First-principles data

Formula & Symmetry & Case & Theory & Atomic volume [Å^3/atom] \\
\hline
MoSSe & P$\bar{6}$m2 & +1% equibiaxial strain in (0001) & PBE+D3(BJ) & 18.7 \\